BeMgTe2 in I-42d
functional: r²SCAN
calculated band gap: 2.58 eV